Computed values

TiTeS (space group P3m1)
functional: the RPA on formation and cohesion (on r²SCAN's orbitals)
remark: from hcp Ti
formation energy in the random phase approximation: -1.10 eV per atom

CaCu5-type SrCu5
functional: the RPA on formation and cohesion (on r²SCAN's orbitals)
formation energy in the random phase approximation: -0.07 eV per atom
RPA cohesive energy: 3.04 eV per atom

Ho2Ir5B4 (space group Fmmm)
functional: the RPA on formation and cohesion (on r²SCAN's orbitals)
formation energy in the random phase approximation: -0.75 eV per atom

Ni5Zn2Sb (space group I4/mmm)
functional: the RPA on formation and cohesion (on r²SCAN's orbitals)
formation energy in the random phase approximation: -0.19 eV per atom
RPA cohesive energy: 3.47 eV per atom

mu-Ta7Ni6
functional: the RPA on formation and cohesion (on r²SCAN's orbitals)
formation energy in the random phase approximation: -0.24 eV per atom
RPA cohesive energy: 6.55 eV per atom